According to PBEsol, Sc₃GeSe₂ [Immm] has a bulk modulus K of 86 GPa.
According to HSE06+D3(BJ), In2Ga2S3Se [R3m] (+1% biaxial strain in the (0001) plane) has a volume per atom of 24.1 Å³/atom.
According to r²SCAN+rVV10, Ag₅Pt₂ [C2/m] has a formation energy per atom of -0.01 eV/atom.
At the HSE06 level, Sn₂AgCo [P3̄m1] shows a volume per atom of 19.6 Å³/atom.
According to HISS, CuCaSr₂ [P4mm] has a calculated E_g of 0.00 eV.
According to LDA, SnPb₂STeSe [Imm2] has a formation energy per atom of -0.42 eV/atom.
At the MACE-MPA-0 (machine-learned potential) level, V₃HfN₄ [Pmm2] shows a lowest zone-center optical phonon frequency (negative if imaginary) of 37.55 1/cm.
According to r²SCAN+SOC, WRuO₅ [I4mm] has a density of states within about 0.2 eV of the Fermi energy of 0.362 states/eV per atom, a highest spin moment of any atom of 0.988 Bohr magnetons and a max. abs. orbital moment on a single atom of 0.050 Bohr magnetons.
According to r²SCAN+D3(BJ), BiHBr₂ [P6₃/mmc] has a formation energy per atom of -0.51 eV/atom.
At the PBEsol level, MgY2 [P4/mmm] shows a density of states within about 0.4 eV of the Fermi energy of 1.267 states/eV per atom and a highest phonon frequency at q = 0 for the cell used in the calculation of 227.1 1/cm.
According to r2SCAN, K5AuO2Se [P4/mmm] has a lowest zone-center optical phonon frequency (negative if imaginary) of 59.48 1/cm.
At the PBEsol level, ZnAgAuPt [P4mm] shows a Debye temperature from elastic wave velocities of 235.2 K.
According to TASK, Pt₄SiGe₃ [Cm] has a density of states within about 0.2 eV of the Fermi energy of 0.302 states/eV per atom.
At the DD-r²SCANH level, Ba₂FrF₅ [I4/mmm] shows a calculated smallest direct gap of 10.50 eV.
At the PBEsol level, D019 Co₃W [P6₃/mmc] (ε_biax = -3% in the (0001) plane, all other strains zero) shows a density of states within about 0.2 eV of the Fermi energy of 0.844 states/eV per atom, a spin polarization around the Fermi energy of 0.67 %, a highest spin moment of any atom of 0.210 Bohr magnetons, an E_strained − E_unstrained of 51.53 meV/atom and a mean in-plane stress (negative in compression) of -26.55 GPa.
At the r2SCAN level, Sr2ScBiO6 [I4/m] shows a formation energy per atom of -2.67 eV/atom.
At the PBEsol level, AlAgMgTe₃ [Cm] shows a Debye temperature from elastic wave velocities of 180.9 K.
According to CAM-B3LYP, AlCdSbSe [R3m] has a lowest zone-center optical phonon frequency (negative if imaginary) of 51.87 1/cm.
At the PBEsol+DMFT level, PtCoSi2 [P21] shows a largest screened d-shell local moment in the paramagnetic phase of 0.099 Bohr magnetons, a max. d-shell μ_inst of 1.325 Bohr magnetons and an effective mass enhancement of 1.169.
According to M06-SX, In₃B₂As₅ [R3m] has a calculated E_g of 0.00 eV.
At the r²SCAN+SOC level, AlZnLa [Imm2] shows a density of states within about 0.2 eV of the Fermi energy of 0.442 states/eV per atom.
According to revTPSS, Ge₄SSeTe₂ [R3m] ((0001) plane strained biaxially by -1.5%) (remark: doubtful: the gap is so narrow that the bands may be crossed or inverted) has a calculated smallest direct gap of 0.694 eV.
At the HSE06+D3(BJ) level, 2H-NbS₂ (+1% strain applied along the [112̄0] axis) shows a lowest zone-center optical phonon frequency (negative if imaginary) of 44.80 1/cm.
According to r²SCAN+D3(BJ)-ATM, SnTi2Se6 [R-3] has a density of states within about 0.2 eV of the Fermi energy of 0.200 states/eV per atom.